Simulation summary

HISS gives an O vacancy with 2 of its neighboring O swapped for 2 N, near the a-Al2O3/a-SiO2 interface (1.2 Å into the amorphous Al2O3 from interface 1) (remark: one site in one model; the glass itself may hold the carrier; includes a wider rearrangement of the stack; an unsure charge correction; the same calculation in HSE06 missed its lab check) a transition level above valence band of amorphous Al2O3 (-2/-4) of 5.71 eV.